{"formula": "Ta8WRe3Au12", "sg": "P4/mmm", "xc": "r²SCAN", "bulk modulus [GPa]": 211}
{"formula": "Mg4VO5", "sg": "P-3m1, #164", "xc": "r2SCAN+U", "bulk modulus [GPa]": 168}
{"formula": "Ba5In4Sb6", "sg": "Pmmn", "xc": "r2SCAN+rVV10", "bulk modulus [GPa]": 35}
{"formula": "LaSnBi", "sg": "Cmcm, #63", "xc": "r²SCAN", "bulk modulus [GPa]": 54}
{"formula": "W2B", "sg": "I4/mcm", "xc": "r²SCAN", "bulk modulus [GPa]": 349}
{"formula": "Sc7SiS5", "sg": "Cmcm, #63", "xc": "r²SCAN", "bulk modulus [GPa]": 100}
{"formula": "CaTiTa3V2Co2Ru4Sb7", "sg": "R3m, #160", "xc": "GGA-PBEsol", "bulk modulus [GPa]": 133}
{"formula": "Ir8Pt8BeSi7", "sg": "F-43m, #216", "xc": "r²SCAN", "bulk modulus [GPa]": 255}